DFT results

At the HISS level, a complex of a vacant gallium site and a zinc-for-gallium substitution in wurtzite gallium nitride (M_tot = 2 μ_B at q = 0, M_tot = 3 μ_B at q = -1, metastable state at q = 0) (remark: the same atoms are lower as another defect; may be a broken-symmetry spin state; the spin is unsure) shows a ΔQ (0/-1) of 1.92 amu^½ Å and a ΔR_max between charge states 0 and -1 of 0.16 Å.